Within r2SCAN on HSE06 geometries, Si on Zr's site next to interstitial O in monoclinic ZrO2 [P21/c] (charge +1, spin 1/2, about C1 symmetry, nucleus: O with 1 O at 1.32 Å, 1 Si at 1.85 Å and 1 Zr at 2.71 Å, part of the defect and with the most spin) (remark: in a test radical the isotropic part was over 25% off the all-electron value) is found to have an isotropic ¹⁷O hyperfine constant A_iso of -69.3 MHz and an axial component of the ¹⁷O hyperfine tensor, (A∥ − A_iso)/2 of -89.4 MHz.
The (S(O)–Si(Hf)) defect complex in monoclinic hafnium oxide [P21/c] (charge +1, spin 1/2, on the O site with 4 Hf at a mean 2.20 Å, about C1 symmetry, nucleus: O with 3 Hf at 2.12 to 2.19 Å and 1 S at 2.35 Å, 2.35 Å from the atom with the most spin) was studied in hybrid DFT (HSE06) (remark: this charge is never the stable one), where its isotropic ¹⁷O hyperfine constant A_iso equals -83.1 MHz, its axial component of the ¹⁷O hyperfine tensor, (A∥ − A_iso)/2 equals -59.1 MHz, its eQV_zz/h at the ¹⁷O nucleus equals -5.24 MHz, its quadrupolar asymmetry parameter η_Q equals 0.10, its spin density integrated over the atom's Voronoi cell equals 0.358 electrons and its s-projected spin magnetization within the atom's PAW sphere equals 0.012 electrons.
F on O's site next to La on Zr's site in HfZrO4 [Pc] (polar orthorhombic phase, Hf and Zr in alternate (001) planes, charge -1, spin 1/2, on the O site with 1 Hf and 2 Zr at a mean 2.11 Å, about C1 symmetry, nucleus: O with 2 Hf at 2.13 to 2.19 Å and 2 Zr at 2.14 to 2.17 Å, 2.17 Å from the atom with the most spin) was studied in PBEsol on HSE06 geometries (remark: this charge is never the stable one), where its isotropic ¹⁷O hyperfine constant A_iso equals 0.15 MHz, its axial component of the ¹⁷O hyperfine tensor, (A∥ − A_iso)/2 equals -5.77 MHz, its eQV_zz/h at the ¹⁷O nucleus equals -0.81 MHz and its spin density integrated over the atom's Voronoi cell equals 0.073 electrons.
The (Mg(Al)–Zr(Al)) defect complex in sapphire (alumina) (charge -1, spin 1/2, about C1 symmetry, nucleus: O with 3 Al at 1.80 to 1.95 Å and 1 Zr at 2.09 Å, 2.09 Å from the atom with the most spin) was studied in hybrid DFT (HSE06), where its isotropic ¹⁷O hyperfine constant A_iso equals 0.25 MHz, its axial component of the ¹⁷O hyperfine tensor, (A∥ − A_iso)/2 equals -5.86 MHz, its eQV_zz/h at the ¹⁷O nucleus equals 2.31 MHz, its quadrupolar asymmetry parameter η_Q equals 0.33, its spin density integrated over the atom's Voronoi cell equals 0.065 electrons and its p-projected spin magnetization within the atom's PAW sphere equals 0.014 electrons.
Within DD-PBE0 on HSE06 geometries, the (N(O)–Ti(Mg)) defect complex in magnesium oxide (charge +2, spin 1/2, about C2v symmetry, nucleus: O with 6 Mg at 2.09 to 2.16 Å, 2.91 Å from the atom with the most spin, mean of 2 alike) is found to have an isotropic ¹⁷O hyperfine constant A_iso of -11.5 MHz, an axial component of the ¹⁷O hyperfine tensor, (A∥ − A_iso)/2 of -8.45 MHz, an eQV_zz/h at the ¹⁷O nucleus of -0.91 MHz and a spin density integrated over the atom's Voronoi cell of 0.047 electrons.